Calculated properties

crystal & case & theory & remark & initial-state Ga 1s binding-energy shift (relative to its element's mean in the defect-free film) [eV] & initial-state Ga 1s binding-energy shift (relative to the same atom without the defect) [eV] \\
\hline
amorphous InGaZnO4 & Ga atom (bonded to 4 O; 3.73 Å from the defect) at an O vacancy holding one H (charge -1; as H on metal; the missing O was bonded to 2 Ga and 1 Zn; nearest metals Ga at 1.9 Å, Zn at 2.5 Å, Ga at 2.9 Å, Ga at 3.1 Å and In at 3.6 Å) & r2SCAN & not checked against measurements; a learned potential made the glass; metals trap two of the electrons, and in HSE06 such forms are almost never as stable as charge +1; includes a lasting rearrangement of the glass; without the cell's charged background, about 0.2 eV higher per unit of positive charge; with the core hole its sign may differ & 0.25 & -0.08 \\